First-principles data

## monoclinic HfO₂, space group P21/c, doped with aluminum (6.25% of cation sites) and containing 1.56% compensating oxygen vacancies, clamped to the polar phase's (001) plane at -3% biaxial strain, in its own lowest orientation, one quasi-random Hf30Al2O63 cell
r2SCAN+rVV10 results
effective coordination number of Al: 5.3
average bond length of Al: 1.912 Å
effective coordination number of Hf: 6.5
average bond length of Hf: 2.094 Å
effective coordination number of O: 3.3
average bond length of O: 2.082 Å

## Zn diffusion within the Σ5 symmetric tilt grain boundary with (310) boundary plane and [001] tilt axis in fcc Cu
r²SCAN results
remark: this method missed its lab check
E_seg relative to the most stable bulk Cu site (negative = bound): -0.18 eV

## the reaction Ir(CH2CHCH2)3* + O* → Ir(CH2CHCH2)2(CH2CHCH)* + OH* on Ir(211)
r2SCAN+rVV10//rev-vdW-DF2 results
remark: the same calculation in rev-vdW-DF2 missed its lab check
E_act vs. separately adsorbed reactants: 2.13 eV

## β-ZrF₄ (100) facet, reaction Zr* + 4 F* + 3 Sn(acac)2(g) → Zr vacancy + ZrF(acac)3(g) + 3 SnF(acac)(g) at a top Zr atom (originally bonded to 6 F), 1.54 nm² cell
RPBE//r2SCAN+rVV10 results
remark: r2SCAN+rVV10 missed its lab check on which materials etch
net reaction energy per atom removed: 0.01 eV

## interstitial C at the Σ7 (321)[-111] symmetric tilt grain boundary in CsCl-type NiAl, one solute atom per 0.92 nm²
r²SCAN results
remark: not checked against measurements
Rice-Wang ΔW_sep per solute, most favorable free-surface site on either side of the fracture (< 0 embrittling): 0.20 eV
ΔW_sep (solute at its lowest-energy fracture-surface site): 0.03 J m-2
free-surface segregation energy ΔE_seg^FS in NiAl, relative to the solute on an interstitial bulk site, for the most stable site on either fracture surface (negative = segregation favored): -1.63 eV

## Al in Fm3̄m, F-N complex (off-center substitutional F at the Al site, interstitial N), 108-site supercell, 2.69 Å apart, sharing 1 host neighbour, F beside 3 Al, N beside 4 Al
PBEsol on rescaled r2SCAN geometries results
remark: not checked against measurements; takes r2SCAN's k-mesh correction, which is too large for this functional; may include binding to the vacancy beside F; the interaction reaches far, so further shells and periodic images may matter
pair binding energy (positive when binding is favorable): 0.328 eV

## amorphous indium gallium zinc oxide (In:Ga:Zn = 1:3:6 in atomic ratio) with interstitial oxygen, at a site where it rests at charge 0 as a peroxide ion, with O bonded to Ga at 1.95 Å, Zn at 2.00 Å, Zn at 2.23 Å, and O bonded to In at 2.31 Å, In at 2.36 Å
DD-PBE0 results
remark: a learned potential made the glass; not checked against measurements, and a related check on crystals missed; one site in one model; includes a lasting rearrangement of the glass
trap depth Ec − Et (0/2−): 1.67 eV
trap level Et − Ev (0/2−): 1.99 eV

## unsupported (100) nanosheet comprising 6 cationic layers of orthorhombic Pbcn-HfO₂, indexed on a 4.9 × 5.7 × 5.2 Å cell, with 1 HF taken up on each face per 30 Å² cell
one-shot HSE06 on r2SCAN+rVV10 orbitals and geometries results
remark: not checked against measurements
surface energy σ (mean of both faces, relative to the crystal and free HF at 0 K): 0.61 J m-2
E_form from bulk monoclinic P21/c and free molecular HF at 0 K: 252.6 meV per cation
E(parent bulk) − E(monoclinic P21/c bulk): 65.4 meV per cation
ΔE_ads per HF vs. the bare slab (exothermic if negative): -2.490 eV

## the reaction cyclo[C(CH2CH3)(SiCl3)CHCHCHCH]* → (EtCp)* + SiCl3* on Ni-terminated δ-Ni2Si(100) (axes b < a < c)
r2SCAN+rVV10//rev-vdW-DF2 results
remark: the same calculation in rev-vdW-DF2 missed its lab check; only an estimate, as no saddle converged
reaction barrier measured from the adsorbed reactant: 1.74 eV
apparent activation barrier, referenced to the gas-phase reactant: -0.56 eV

## amorphous indium gallium zinc oxide with an atomic ratio of In:Ga:Zn = 5:1:3, O atom (bonded to 3 In; to 3 In and 1 Zn without the defect; 3.09 Å from the defect) at interstitial H (charge -1; as H on metal; nearest metals Zn at 1.7 Å, In at 1.9 Å, In at 2.9 Å, Zn at 3.1 Å and In at 3.5 Å)
r²SCAN results
remark: not checked against measurements; a learned potential made the glass; usually not the lowest form at this charge; includes a lasting rearrangement of the glass; without the cell's charged background, about 0.2 eV higher per unit of positive charge; with the core hole its sign may differ
initial-state ΔBE(O 1s) vs. the O mean in the defect-free film: -0.47 eV
initial-state chemical shift of the O 1s XPS binding energy from the same atom's defect-free value: -0.25 eV

## lone calcium atom on a free-standing one-layer 1H-MoS₂ membrane with a small pore of two neighbouring missing S columns
HSE06+rVV10 on r2SCAN+rVV10 geometries results
remark: the same calculation in r2SCAN+rVV10 missed its lab check; a lower state that displaces an atom of the sheet isn't counted
binding energy at the global-minimum site with respect to the free atom, positive if bound: 4.41 eV
ΔE_min (ref. adatom on pristine sheet): -2.87 eV

## gas-phase ligand exchange Pt(MeCp)(CH3)3 + AlH3 → PtH(CH3)3 + AlH2(MeCp)
transition-state theory with Eckart tunneling on ωB97M-V//ωB97X-D3(BJ) results
remark: not checked against measurements; the pair may be trapped as a complex
log10 k_HPL at 100 °C (k in cm³/molecule/s): -19.3
log10 k_HPL at 200 °C (k in cm³/molecule/s): -16.7
log10 k_HPL at 300 °C (k in cm³/molecule/s): -15.6
log10 k_HPL at 400 °C (k in cm³/molecule/s): -15.2